| Crystal | Case | Theory | Remark | Initial-state Zn 1s binding-energy shift (relative to its element's mean in the defect-free film) [eV] | Initial-state Zn 1s binding-energy shift (relative to the same atom without the defect) [eV] |
|---|---|---|---|---|---|
| InGaZnO₄ quenched into the amorphous state at 3 K ps⁻¹ | Zn atom (bonded to 4 O; 3.17 Å from the defect) at an O vacancy holding two H (charge +2; as one H on metal and a hydroxyl; the missing O was bonded to 1 In, 1 Ga and 2 Zn; nearest metals Ga at 1.9 Å, Zn at 2.1 Å, Zn at 2.5 Å, In at 2.6 Å and Ga at 3.5 Å) | r²SCAN | not checked against measurements; a learned potential made the glass; includes a lasting rearrangement of the glass; without the cell's charged background, about 0.2 eV higher per unit of positive charge; with the core hole its sign may differ | 0.56 | 0.16 |